DFT results

antipolar orthorhombic (Pbca) HfO2 with Al on 6.25% of the cation sites, Ti on 3.12% of the cation sites and compensating vacancies on 1.56% of the O sites, stress-free, one quasi-random Hf29Al2TiO63 cell
functional: PBEsol
remark: not checked against measurements
relative energy with respect to the ferroelectric Pca2_1 phase: -7.0 meV per formula unit

antipolar Pbca phase of HfO₂ with Y and Nb substituted on 3.12% and 3.12% of the cation sites, respectively, stress-free, one quasi-random Hf30YNbO64 cell
functional: LDA
remark: not checked against measurements
relative energy with respect to the ferroelectric Pca2_1 phase: -18.7 meV per formula unit

tetragonal (P42/nmc) Hf0.5Zr0.5O2 with Be on 3.12% of the cation sites and compensating vacancies on 1.56% of the O sites, stress-free, one quasi-random Zr16Hf15BeO63 cell
functional: HSE06 on r2SCAN+rVV10 geometries
remark: the same calculation in r2SCAN+rVV10 missed its lab check
relative energy with respect to the ferroelectric Pca2_1 phase: 20.5 meV per formula unit

non-polar orthorhombic (Pbcn) Hf0.5Zr0.5O2 with In on 3.12% of the cation sites and Ta on 3.12% of the cation sites, stress-free, one quasi-random Hf15Zr15InTaO64 cell
functional: r2SCAN+rVV10
remark: not checked against measurements
relative energy with respect to the ferroelectric Pca2_1 phase: 75.2 meV per formula unit

Te-doped tetragonal Hf₀.₅Zr₀.₅O₂ (P42/nmc) with 6.25% of the cation sites substituted, stress-free, one quasi-random Hf15Zr15Te2O64 cell
functional: r²SCAN
remark: the same calculation in r2SCAN+rVV10 missed its lab check
relative energy with respect to the ferroelectric Pca2_1 phase: 68.1 meV per formula unit

Ce-doped orthorhombic Pbcn Hf₀.₂₅Zr₀.₇₅O₂ with 3.12% of cation sites doped, stress-free, one quasi-random Zr24Hf7CeO64 cell
functional: PBEsol
remark: not checked against measurements
relative energy with respect to the ferroelectric Pca2_1 phase: 95.7 meV per formula unit

Te-doped tetragonal HfO₂ (P42/nmc) with 6.25% of the cation sites substituted, stress-free, one quasi-random Hf30Te2O64 cell
functional: r²SCAN
remark: the same calculation in r2SCAN+rVV10 missed its lab check; the tetragonal cell is distorted, and is tetragonal only on average
relative energy with respect to the ferroelectric Pca2_1 phase: 77.4 meV per formula unit

O-deficient, Ni-doped monoclinic ZrO₂ (P21/c), 9.38% of cation sites holding Ni and 4.69% of O sites empty for charge neutrality, stress-free, one quasi-random Zr29Ni3O61 cell
functional: r2SCAN+rVV10
remark: not checked against measurements
relative energy with respect to the ferroelectric Pca2_1 phase: -16.7 meV per formula unit

Ba-doped orthorhombic Pbcn HfO₂ with 6.25% of cation sites doped and charge-compensating O vacancies on 3.12% of O sites, stress-free, one quasi-random Hf30Ba2O62 cell
functional: r2SCAN+rVV10
remark: not checked against measurements
relative energy with respect to the ferroelectric Pca2_1 phase: 65.8 meV per formula unit

monoclinic (P21/c) ZrO₂ where Y and Ga occupy 3.12% and 3.12% of the cation sites and compensating vacancies occupy 1.56% of the O sites, stress-free, one quasi-random Zr30YGaO63 cell
functional: PBEsol
remark: not checked against measurements
relative energy with respect to the ferroelectric Pca2_1 phase: -45.8 meV per formula unit

antipolar orthorhombic (Pbca) HfO2 with Zr on 25% of the cation sites, with the dopants filling adjacent cation planes in turn, normal to the polar phase's c axis, stress-free, Hf24Zr8O64 cell
functional: PBEsol
remark: not checked against measurements
relative energy with respect to the ferroelectric Pca2_1 phase: -15.3 meV per formula unit

antipolar orthorhombic Pbca HfO₂ with a cadmium cation fraction of 6.25% and a compensating oxygen-vacancy concentration of 3.12% of O sites, stress-free, one quasi-random Hf30Cd2O62 cell
functional: LDA
remark: not checked against measurements
relative energy with respect to the ferroelectric Pca2_1 phase: -21.0 meV per formula unit

antipolar o-ZrO₂ (Pbca) doped with 3.12 cat.% Y and with F on 1.56% of the anion sites, stress-free, one quasi-random Zr31YO63F cell
functional: HSE06 on r2SCAN+rVV10 geometries
remark: not checked against measurements
relative energy with respect to the ferroelectric Pca2_1 phase: -6.2 meV per formula unit

antipolar orthorhombic Pbca Hf₀.₅Zr₀.₅O₂ with an indium cation fraction of 18.8% and a compensating oxygen-vacancy concentration of 4.69% of O sites, stress-free, one quasi-random Hf13Zr13In6O61 cell
functional: PBEsol
remark: not checked against measurements; the polar phase is strongly distorted; a more distorted form of the stress-free polar phase is lower
relative energy with respect to the ferroelectric Pca2_1 phase: -21.5 meV per formula unit

cerium-doped Hf₀.₅Zr₀.₅O₂, antipolar orthorhombic phase (Pbca), dopant concentration 12.5% of cation sites, stress-free, one quasi-random Hf14Zr14Ce4O64 cell
functional: HSE06 on r2SCAN+rVV10 geometries
remark: not checked against measurements
relative energy with respect to the ferroelectric Pca2_1 phase: -0.9 meV per formula unit

orthorhombic HfO₂ (Pbcn, nonpolar) doped with 3.12 cation% Y and 1.56 anion% F, stress-free, one quasi-random Hf31YO63F cell
functional: PBEsol
remark: not checked against measurements
relative energy with respect to the ferroelectric Pca2_1 phase: 68.5 meV per formula unit

Hf₀.₅Zr₀.₅O₂ in the tetragonal P42/nmc structure with Nb replacing 6.25% of the cations and N replacing 3.12% of the anions, stress-free, one quasi-random Hf15Zr15Nb2O62N2 cell
functional: PBEsol
remark: the same calculation in r2SCAN+rVV10 missed its lab check
relative energy with respect to the ferroelectric Pca2_1 phase: 44.6 meV per formula unit

monoclinic Hf₀.₅Zr₀.₅O₂, space group P21/c, with Gd on 12.5% and Ta on 12.5% of cation sites, stress-free, one quasi-random Hf12Zr12Gd4Ta4O64 cell
functional: LDA
remark: not checked against measurements
relative energy with respect to the ferroelectric Pca2_1 phase: -23.1 meV per formula unit

nitrogen-substituted ZrO₂ in the antipolar orthorhombic Pbca structure (3.12% of anion sites substituted, compensating vacancies on 1.56% of oxygen sites), stress-free, Zr32O61N2 cell
functional: PBEsol
remark: not checked against measurements
relative energy with respect to the ferroelectric Pca2_1 phase: -8.4 meV per formula unit

monoclinic (P21/c) HfO₂ where La and Sc occupy 3.12% and 3.12% of the cation sites and compensating vacancies occupy 1.56% of the O sites, stress-free, one quasi-random Hf30LaScO63 cell
functional: PBEsol
remark: not checked against measurements
relative energy with respect to the ferroelectric Pca2_1 phase: -45.3 meV per formula unit

tetragonal (P42/nmc) HfO2 with Ca on 6.25% of the cation sites and compensating vacancies on 3.12% of the O sites, stress-free, one quasi-random Hf30Ca2O62 cell
functional: PBEsol
remark: the same calculation in r2SCAN+rVV10 missed its lab check; the tetragonal cell is distorted, and is tetragonal only on average
relative energy with respect to the ferroelectric Pca2_1 phase: -9.9 meV per formula unit

orthorhombic HfO₂ (Pbcn, nonpolar) doped with 3.12 cation% Nb and 1.56 anion% N, stress-free, one quasi-random Hf31NbO63N cell
functional: r2SCAN+rVV10
remark: not checked against measurements
relative energy with respect to the ferroelectric Pca2_1 phase: 59.9 meV per formula unit

Bi-doped, O-deficient tetragonal ZrO₂ (P42/nmc) with Bi on 12.5% of cation sites and compensating vacancies on 3.12% of O sites, stress-free, one quasi-random Zr28Bi4O62 cell
functional: LDA
remark: the same calculation in r2SCAN+rVV10 missed its lab check
relative energy with respect to the ferroelectric Pca2_1 phase: -41.6 meV per formula unit

B-doped, O-deficient tetragonal ZrO₂ (P42/nmc) with B on 12.5% of cation sites and compensating vacancies on 3.12% of O sites, stress-free, one quasi-random Zr28B4O62 cell
functional: LDA
remark: the same calculation in r2SCAN+rVV10 missed its lab check; the polar phase is strongly distorted; the tetragonal cell is distorted, and is tetragonal only on average
relative energy with respect to the ferroelectric Pca2_1 phase: 30.2 meV per formula unit

O-deficient, Ga-doped monoclinic Hf₀.₅Zr₀.₅O₂ (P21/c), 12.5% of cation sites holding Ga and 3.12% of O sites empty for charge neutrality, stress-free, one quasi-random Hf14Zr14Ga4O62 cell
functional: r2SCAN+rVV10
remark: not checked against measurements
relative energy with respect to the ferroelectric Pca2_1 phase: -36.7 meV per formula unit

antipolar orthorhombic (Pbca) ZrO2 with Sr on 6.25% of the cation sites and compensating vacancies on 3.12% of the O sites, with the dopants filling adjacent cation planes in turn, normal to the polar phase's b axis, stress-free, Zr30Sr2O62 cell
functional: LDA
remark: not checked against measurements
relative energy with respect to the ferroelectric Pca2_1 phase: -11.5 meV per formula unit

tetragonal (P42/nmc) ZrO2 with Al on 3.12% of the cation sites, Sc on 3.12% of the cation sites and compensating vacancies on 1.56% of the O sites, stress-free, one quasi-random Zr30AlScO63 cell
functional: r²SCAN
remark: the same calculation in r2SCAN+rVV10 missed its lab check
relative energy with respect to the ferroelectric Pca2_1 phase: 5.8 meV per formula unit

antipolar orthorhombic ZrO₂ (Pbca) with 6.25 cat.% Gd, 3.12 cat.% Ge and charge-compensating oxygen vacancies (1.56% of O sites), stress-free, one quasi-random Zr29Gd2GeO63 cell
functional: LDA
remark: not checked against measurements
relative energy with respect to the ferroelectric Pca2_1 phase: -6.1 meV per formula unit

antipolar orthorhombic (Pbca) ZrO2 with Y on 6.25% of the cation sites, Sc on 6.25% of the cation sites and compensating vacancies on 3.12% of the O sites, stress-free, one quasi-random Zr28Y2Sc2O62 cell
functional: r2SCAN+rVV10
remark: not checked against measurements; a more distorted form of the stress-free polar phase is lower
relative energy with respect to the ferroelectric Pca2_1 phase: -6.9 meV per formula unit

non-polar orthorhombic (Pbcn) HfO2 with Sc on 3.12% of the cation sites and Ta on 3.12% of the cation sites, stress-free, one quasi-random Hf30ScTaO64 cell
functional: PBEsol
remark: not checked against measurements
relative energy with respect to the ferroelectric Pca2_1 phase: 56.2 meV per formula unit

tetragonal (P42/nmc) ZrO2 with Lu on 6.25% of the cation sites and compensating vacancies on 1.56% of the O sites, stress-free, one quasi-random Zr30Lu2O63 cell
functional: PBEsol
remark: the same calculation in r2SCAN+rVV10 missed its lab check
relative energy with respect to the ferroelectric Pca2_1 phase: 2.6 meV per formula unit

monoclinic (P21/c) ZrO₂ where Al and Ce occupy 6.25% and 3.12% of the cation sites and compensating vacancies occupy 1.56% of the O sites, stress-free, one quasi-random Zr29Al2CeO63 cell
functional: LDA
remark: not checked against measurements
relative energy with respect to the ferroelectric Pca2_1 phase: -30.1 meV per formula unit